Simulation summary

electron-induced ion-pair dissociation of gaseous Ru(CO)(N2) into CO⁺ and Ru(N2)⁻ by r2SCAN-D4//ωB97X-D3(BJ) (remark: not checked against measurements) -> thermochemical threshold energy at 0 K 15.22 eV
gas-phase ion-pair formation e⁻ + Ge(vinyl)3 → Ge(vinyl)2⁺ + C2H3⁻ + e⁻ by ωB97M-V//ωB97X-D3(BJ) (remark: not checked against measurements) -> thermochemical threshold energy at 0 K 9.37 eV